Simulation summary

formula, symmetry, theory, density [g/cm³], cohesive energy [eV/atom], states at Fermi level [per eV per atom]
Mg6AuPb2 intermetallic, P-62m, r2SCAN meta-GGA, 6.18, 2.42, 0.286